Simulation summary

* freestanding HfO$_{2}$ membrane with (111) faces and 10 cation layers, derived from the polar oIII polymorph (Pca2_1), polar direction c, 45 Å² surface cell with 1 F⁻ attached to the positive face and 1 O exchanged for F on the negative face: r²SCAN+rVV10 (remark: not checked against measurements) cation interlayer distance d_7,8, counted from the positive polar face 2.938 Å, cation interlayer distance d_8,9, counted from the positive polar face 2.944 Å, cation interlayer distance d_9,10, counted from the positive polar face 2.927 Å